First-principles data

We ran r2SCAN with spin-orbit coupling on Mo5W4Se20S10 (C2, #5) and found that its overall share of the conduction edge's spins on one axis in r2SCAN is 99 % and its valley splitting of the valence edge in r2SCAN is 0.000 meV.

When Bi2TeO6 (P212121) is calculated with r2SCAN with spin-orbit coupling, the overall share of the conduction edge's spins on one axis in r2SCAN is 100 % and the valley splitting of the valence edge in r2SCAN is 0.000 meV.